Calculated properties

Crystal	Space group	Method	Remark	Highest Γ-point phonon frequency [cm^-1]
monoclinic ordered In$_{0.5}$Ga$_{1.5}$NAs	No. 8	PBEsol	without LO-TO splitting	526
monoclinic Ba$_2$BiNbO$_6$	No. 12	PBEsol	without LO-TO splitting	738